Computed values

Q: What does RPBE give for Si substituting for Al at the Σ7 (321)[-111] symmetric tilt grain boundary in CsCl-type NiAl (one solute atom per 0.92 nm²) (remark: not checked against measurements)?
A: The segregation energy at the most stable site, relative to a substitutional site in bulk NiAl (negative = favorable segregation) is -0.48 eV.